First-principles data

r2SCAN+SOC gives Ba7YAu2Ga2 [Imma] (far pair) an electronic density of states near the Fermi level (within about 0.4 eV) of 0.894 states/eV per atom.

HSE06 gives a (11-20) slab of Ga2Al2P3As [P3m1] (7.8 Å thick layer) a mean nearest-neighbour (NN) spacing of 2.339 Å, a distance between the top and bottom atomic planes of the slab of 6.513 Å and a minimum interatomic distance of 2.297 Å.

r2SCAN-L predicts that a Te_Cl center in teepleite (Na2H4BO4Cl) (1 out of 4) has a total magnetic moment per cell of 1 μ_B and a max. atomic spin moment ms of 0.405 μ_B.

vdW-DF-C09 predicts that HfNb2Si2 [P4/mbm] (remark: doubtful: it includes the strain energy of another functional's geometry) has a ΔEf of -0.8 eV/atom.

AM05 gives a Sb_Te center (6-fold site) in La2Te3MoO12 [Pnma] (1 out of 12) a total magnetic moment per cell of 1.001 μ_B.

HSE06 gives a Fe_Ge center (site 3 of 3) in calcium metagermanate wollastonite (1 out of 6) a substitution energy E_sub of 2.1 eV.

HSE06+D3(BJ) gives TaNb5C3Se6 [Cm] a theoretical band gap Eg of 0.0 eV.

v2-sregTM gives a Pd_Ir center (12-fold site) in Hf3Ir5B2 [P4/mbm] (doped with 10% palladium) an electronic density of states near the Fermi level (within about 0.4 eV) of 0.382 states/eV per atom.

PET-OMAD-S+D3(BJ) (machine-learned potential) gives In5GaSe6 [Cm] a V/N of 27 Å³ per atom.

rMS-RPBEl predicts that a Pt_Ta center in TaS2 (tantalum disulfide) [R-3m] (doped with 12.5% platinum) has an electronic density of states near the Fermi level (within about 0.4 eV) of 0.459 states/eV per atom.

HSE06 gives the (100) surface of Ca2B2SiO7 [P-421m] (10.6 Å film) a surface energy of 0.9 J/m^2.

PBEsol predicts that a (111) slab of L12 Pd3Ag (6.8 Å thick layer) has a work function Φ of 5.3 eV.

r2SCAN+SOC gives a neutral Vac_Mg center in MgMo4Ir5 [P4/mmm] (supercell of 40 atoms) an electronic density of states near the Fermi level (within about 0.4 eV) of 0.684 states/eV per atom.

PBEsol predicts that a Fe_Co center in YCo3Cu2 [P6/mmm] (1 out of 18) has an electronic density of states near the Fermi level (within about 0.4 eV) of 0.901 states/eV per atom, a spin polarisation near the Fermi level of -49.33 %, a total magnetic moment per cell of 22.32 μ_B and a max. atomic spin moment ms of 2.326 μ_B.

r2SCAN+D3(BJ) predicts that a Sc_V center in 1T-vanadium diselenide [P-3m1] (1 out of 9) has a substitution energy E_sub of -1.7 eV.

PBEsol gives CoTiRhSe4 [Cm] an electronic density of states near the Fermi level (within about 0.2 eV) of 0.638 states/eV per atom, a spin polarisation near the Fermi level of -2.89 % and a max. atomic spin moment ms of 0.424 μ_B.